bare (0001)-oriented slab of hexagonal La2O3, Si atom (in C3H9Si; bonded to 3 C, and to O of the surface) of reacted SiMe3Cl (split into C3H9Si (on O) and Cl (on La)), adsorption density 0.83 nm⁻²
functional: r2SCAN ΔSCF on r2SCAN+rVV10 geometries
remark: not checked against measurements; other products may be lower
Si 2p3/2 ΔEi, initial-state part, relative to Si bonded to 3 C and Cl in gaseous TMCS: -0.42 eV

pristine α-Al2O3(0001), Si atom (in Cl2Si; bonded to 2 Cl, and to 3 O of the surface) of the adsorbed product of the step SiCl3* → SiCl2* + Cl* (earlier: Si2Cl6 dissociates at its bond to SiCl3; SiCl3 = trichlorosilyl), adsorption density 0.73 nm⁻²
functional: r2SCAN ΔSCF on r2SCAN+rVV10 geometries
remark: not checked against measurements; the product may have lower forms
initial-state Si 2p3/2 binding energy shift with respect to Si bound to 3 Cl and another Si in gaseous Si2Cl6: 0.53 eV